GGA-PBEsol gives a sheet of TiSSe (on the lattice of SnSSe) a harmonic mean of the directional hole effective masses of 0.118 mₑ.
DFT-LDA predicts that monoclinic Hg$_{11}$Ga$_4$P$_4$Cl$_{16}$ (C2/m, No. 12) (+2% strain applied along the [001] axis) (remark: doubtful) has a harmonic mean of the directional hole effective masses of 2.958 mₑ.
DFT-LDA predicts that orthorhombic silver tetrathiophosphate (Pmn2$_1$, No. 31) (under biaxial strain of +3.6% in the (001) plane) has a harmonic mean of the directional hole effective masses of 1.147 mₑ.
SCAN predicts that zinc-blende aluminum arsenide (-1.2% strain applied along the [001] axis) has a harmonic mean of the directional hole effective masses of 0.307 mₑ, an energy relative to the unstrained structure of 0.822 meV atom⁻¹ and a σ (uniaxial, tension positive) of -0.938 GPa.
PBE+D3(BJ) gives HfSnI8 (P2) (remark: doubtful) a harmonic mean of the directional hole effective masses of 0.732 mₑ.
GGA-PBE gives orthorhombic lithium metasilicate (Cmc2$_1$, No. 36) (-2.4% (100) biaxial strain, out-of-plane dimension fixed) a harmonic mean of the directional hole effective masses of 2.183 mₑ.
GGA-PBEsol gives monoclinic Li$_2$TaNbO$_6$ (C2, No. 5) (under biaxial strain of +2% in the (100) plane) (remark: doubtful) a harmonic mean of the directional hole effective masses of 1.520 mₑ.
GFN1-xTB (tight binding) predicts that PbSi2N4 (Imma) has a harmonic mean of the directional hole effective masses of 1.735 mₑ, a G$_H$ of 129.4 GPa, a Hill-averaged Young's modulus of 314.2 GPa, a VRH Poisson's ratio of 0.214 and a longitudinal acoustic velocity (polycrystalline average) of 7.063 km s⁻¹.
GGA-PBEsol gives rhombohedral Y$_2$ScInN$_4$ (R3m, No. 160) a harmonic mean of the directional hole effective masses of 0.421 mₑ, a G$_H$ of 108.1 GPa, a Hill-averaged Young's modulus of 270.3 GPa, an elastic stiffness constant C$_{11}$ of 343.7 GPa and an elastic stiffness constant C$_{12}$ of 107.7 GPa.
GGA-PBE gives monoclinic Mg$_2$Hg$_2$SeTe$_3$ (Cm, No. 8) (remark: doubtful: the gap is so narrow that the bands may be inverted) a harmonic mean of the directional hole effective masses of 0.103 mₑ.
r2SCAN meta-GGA predicts that rhombohedral In$_2$Ga$_2$P$_3$As (R3m, No. 160) (-3% strain applied along the [0001] axis) has a harmonic mean of the directional hole effective masses of 0.193 mₑ, an energy relative to the unstrained structure of 9.213 meV atom⁻¹ and a σ (uniaxial, tension positive) of -4.098 GPa.
r2SCAN meta-GGA predicts that a 2D form of H$_4$MgCdO$_4$ (in-plane ε$_{xx}$ = ε$_{yy}$ = +2%) (remark: doubtful) has a harmonic mean of the directional hole effective masses of 1.193 mₑ.
GGA-PBEsol predicts that rhombohedral ZrSiC$_2$ (R3m, No. 160) (uniaxial ε_[0001] = +1.6%, ε$_⊥$ = 0) has a harmonic mean of the directional hole effective masses of 0.779 mₑ, an energy relative to the unstrained structure of 3.641 meV atom⁻¹ and a σ (uniaxial, tension positive) of 5.589 GPa.
r2SCAN meta-GGA gives orthorhombic BaSnZr$_2$O$_6$ (Pmm2, No. 25) (remark: doubtful) a harmonic mean of the directional hole effective masses of 2.056 mₑ.
GLLB-SC predicts that half-Heusler TaFeSb (F-43m) (+1% biaxial strain in the (001) plane, other dimensions held) has a harmonic mean of the directional hole effective masses of 0.952 mₑ.
PBE+D3 gives beta-quartz silicon dioxide (under biaxial strain of -1.6% in the (0001) plane) (remark: doubtful) a harmonic mean of the directional hole effective masses of 2.128 mₑ.
GFN1-xTB (tight binding) gives orthorhombic Cu$_3$Cl$_2$Br (Immm, No. 71) (remark: doubtful) a harmonic mean of the directional hole effective masses of 2.315 mₑ.
rev-vdW-DF2 predicts that a 2D slab of Ge4 S1 Se1 Te2 has a harmonic mean of the directional hole effective masses of 0.376 mₑ.
GGA-PBE predicts that monoclinic ZrGeSi$_4$N$_8$ (Pm, No. 6) (under biaxial strain of -3.6% in the (001) plane) (remark: doubtful) has a harmonic mean of the directional hole effective masses of 1.296 mₑ.
GGA-PBEsol predicts that trigonal Mg$_3$CdZn$_2$S$_6$ (P3m1, No. 156) has a harmonic mean of the directional hole effective masses of 0.601 mₑ.
GGA-PBE gives rhombohedral ScBi$_2$FeO$_6$ (R3, No. 146) (under biaxial strain of -1% in the (0001) plane) a harmonic mean of the directional hole effective masses of 3.417 mₑ, a highest spin moment of any atom of 3.928 μ_B, an energy relative to the unstrained structure of 2.338 meV atom⁻¹ and an avg. in-plane stress (+ = tension) of -2.605 GPa.
GGA-PBEsol gives tetragonal Ca$_2$ZnN$_2$ (I4/mmm, No. 139) (under biaxial strain of +2.4% in the (001) plane) a harmonic mean of the directional hole effective masses of 0.767 mₑ, an energy relative to the unstrained structure of 8.994 meV atom⁻¹ and an avg. in-plane stress (+ = tension) of 3.750 GPa.
GGA-PBE predicts that hexagonal La$_2$BiInO$_6$ (P$\bar{6}$m2, No. 187) has a harmonic mean of the directional hole effective masses of 1.157 mₑ.
GGA-PBEsol gives orthorhombic MgZnO$_2$ (Pmn2$_1$, No. 31) (under biaxial strain of +1% in the (001) plane) a harmonic mean of the directional hole effective masses of 0.834 mₑ, an energy relative to the unstrained structure of 1.330 meV atom⁻¹ and an avg. in-plane stress (+ = tension) of 1.902 GPa.